Computed values

| crystal | case | functional | remark | position of the +2/+1 charge transition level relative to the valence-band maximum of 4H-SiC [eV] | position of the 0/-1 charge transition level relative to the valence-band maximum of 4H-SiC [eV] | position of the -1/-2 charge transition level relative to the valence-band maximum of 4H-SiC [eV] |
|---|---|---|---|---|---|---|
| C_i near the SiO$_{2}$/4H-SiC(0001) and (000-1) interfaces (structure model 3) | SiO$_{2}$/4H-SiC(0001) Si-face interface 1, 1.3 Å into the amorphous SiO$_{2}$, neighbours 1 O, 1 Si at q = +2 and 1 O, 2 Si at q = -2 | TASK | one site in one model; one charge is only metastable; includes a wider rearrangement of the stack; the same calculation in HSE06 missed its lab check | -0.46 | 3.01 | 3.08 |